HfZrVTe6 in Cm, sheet, 1 layer by r²SCAN → magnetic moment 0.20 μB/atom
Sc2Ge2S5 in P-3m1, sheet, 1 layer by rev-vdW-DF2 → hole mass (harmonic mean over directions) 1.198 m_e
Mn2CoNi(110) in P4/mmm, 4.0 Å thick by BLYP → magnetic moment 2.11 μB/atom
TaNbAsP(010) in Pc, 4.8 Å thick by GGA-PBE → surface energy 1.65 J/m2
alpha-Ti, magnesium substitutional, with 6.25% magnesium by r²SCAN → lattice constant a 2.941 Å, lattice constant c 4.666 Å, mean distance from the doped site to its 12 nearest neighbours 2.928 Å, change in volume per atom 0.964 %
Zr2VZn3 in R-3m by GGA-PBE → density 6.989 g/cm³, mean distance to the nearest neighbour 2.750 Å, lattice constant a 5.187 Å, lattice constant c 13.14 Å, mean distance from V to its 6 nearest neighbours 2.653 Å, mean distance from Zn to its 6 nearest neighbours 2.613 Å
ZrSn3S8 in R-3m, selenium on the sulfur site (next to 3 Sn), 1 out of 16 by SevenNet-0 (machine-learned potential) → substitution energy 0.05 eV
TiVGeSi3 in C2, (100) surface, 8.2 Å film by GGA-PBE → density of states within about 0.2 eV of the Fermi level 0.632 states/eV per atom
BaAu2PbO4 in C2/m by GGA-PBE → lowest optical phonon at the zone centre (negative if imaginary) 45.36 cm⁻¹
TiCl3, sheet by HSEsol → largest spin moment on one atom 0.889 μB
wurtzite ZnTe(10-10) in P63mc, 3.7 Å thick by GGA-PBEsol → ionization potential 5.38 eV [experimental value: ZnTe (phase not stated): ionisation energy = 5.76 eV (photothreshold)]
ScGa2AlN4 in P3m1 by HSE → calculated widest gap near the Fermi level 3.580 eV, calculated gap between filled and empty levels 3.580 eV